Calculated properties

| formula | space group | system | method | remark | result |
|---|---|---|---|---|---|
| *CHCHCH → *C₂H₂ + *CH on the Al-terminated (100) facet of NiAl | - | - | RPBE//rev-vdW-DF2 | a much lower path may exist | reaction barrier measured from the adsorbed reactant 2.10 eV |
| bimolecular gas-phase insertion step SiHCl + SiH₂I₂ → SiH₂ISiHClI | - | - | transition-state theory with Eckart tunneling on PBE0-D3(BJ)//ωB97X-D3(BJ) | the same calculation in ωB97M-V missed its lab check on rates; overstated, as the saddle lies below the reactants; may be far slower at low pressure | log10 k_HPL at 100 °C (k in cm³/molecule/s) -9.7; log10 k_HPL at 200 °C (k in cm³/molecule/s) -10.5; log10 k_HPL at 300 °C (k in cm³/molecule/s) -11.1; log10 k_HPL at 400 °C (k in cm³/molecule/s) -11.6 |
| Fd-3m diamond containing 5.5×10²¹ cm⁻³ of substitutional In (3.12% of all C sites) | - | neutral dopants arranged periodically, fixed undoped r2SCAN cell, without spin-orbit interaction | TASK on r2SCAN geometries | not checked against measurements; its carriers are neither clearly free nor bound; the valence band edge is ill-defined | computed mean position of the lowest impurity band within the gap above E_VBM 0.10 eV; computed bottom of the lowest dopant-induced band in the gap, with respect to the VBM -0.20 eV; computed maximum energy of the lowest defect band in the gap above the valence band edge 1.48 eV; filling of the lowest impurity band in the gap 97 %; In character of the lowest in-gap impurity band 28 %; In-neighbor share of the lowest in-gap impurity band 38 % |
| Mo | Im-3m, cubic | ordered alloy with rhenium at a site fraction x = 1/16 on the molybdenum sublattice, charge-neutral Mo₁₅Re cell with Pm-3m symmetry, uniaxial tensile loading along [100], all other stress components relaxed to zero | r²SCAN | - | shortest Mo–Mo bond length at peak stress among bonds present in the unstrained crystal 2.78 angstrom; largest separation of initially neighboring molybdenum atoms at the highest stress reached 3.57 angstrom; minimum Mo–Re distance at maximum stress among atoms that are neighbors in the unstrained crystal 2.77 angstrom; largest separation of initially neighbouring molybdenum and rhenium atoms at the highest stress reached 3.54 angstrom |